Formula  Symmetry  Theory  Result
tetragonal CoPt4Fe5  P4/mmm  HSEsol  net moment 2.00 μB per atom
Ru4Rh3  I4/mmm  r²SCAN  density of states within about 0.2 eV of the Fermi level 1.049 states/eV per atom
orthorhombic Cd6Mg2Sr  Immm  HSE  energy of formation -0.14 eV per atom
monoclinic SmO2  C2/m  GGA-PBEsol  density of states within about 0.4 eV of the Fermi level 2.092 states/eV per atom; spin polarisation near the Fermi level 100 %; largest spin moment on one atom 5.007 μB